DFT results

Zr2Mo2S7Br (space group Pm), near pair by MACE-MPA-0 (machine-learned potential) (remark: doubtful: it includes the strain energy of another functional's geometry) => E_int of the pair (< 0 for attraction) 0.128 eV
NiAs-type CrSb (space group P63/mmc), (10-10) surface, 10.3 Å film by DFT-PBEsol => density of states within about 0.2 eV of the Fermi energy 0.528 states/eV per atom, spin polarisation near the Fermi level 39.30 %, largest atomic spin magnetic moment 2.999 μ_B
KCNS (space group Pbcm), (010) surface, 6.6 Å film by r²SCAN+rVV10 => E_surf 0.28 J/m^2
ScInN2 (space group R-3m) by MACE-MPA-0+D3(BJ) (machine-learned potential) => lowest zone-centre optic mode frequency (negative when imaginary) 92.47 cm-1